{"formula": "rhombohedral PbHfS3 (lead hafnium sulfide)", "sg": "R3c", "xc": "DFT-r2SCAN", "mass per unit volume [g/cm³]": 6.68, "atomization energy per atom [eV atom⁻¹]": 4.90, "experiment": "PbHfS3 (orthorhombic, Pnma): density = 6.84 g/cm³ (X-ray density)"}
{"formula": "rhombohedral GdNSi62", "sg": "R3m", "xc": "DFT-r2SCAN", "mass per unit volume [g/cm³]": 2.47, "E_hull (compound itself excluded from the hull) [meV atom⁻¹]": 80, "atomization energy per atom [eV atom⁻¹]": 4.64}